[LAK] LaAc (P4/mmm) (remark: doubtful: it includes the strain energy of another functional's geometry): alloy formation energy referenced to the Fm-3m phases of actinium and lanthanum = -3.066 meV/atom